DFT results

r2SCAN meta-GGA predicts that the (010) surface of Ba$_5$SnS$_6$ (C2/m, #12) (6.6 Å thick film) has a calculated band gap of 1.10 eV. PET-OMAD-S (machine-learned potential) gives Ti$_3$Pd$_7$ (C2/m, #12) a volume of 14.6 Å³ per atom.